Calculations on Ti4Pt4SiGe3 (space group P-43m) with DFT (LDA) yield a TiPtGe–TiPtSi mixing energy (F-43m endmembers as reference) of -1.154 meV/atom. Calculations on Ge1 Pt2 Si1 Ti2 (space group P-4m2) with DFT-HSE06 (remark: doubtful: it includes the strain energy of another functional's geometry) yield a TiPtGe–TiPtSi mixing energy (F-43m endmembers as reference) of -0.551 meV/atom.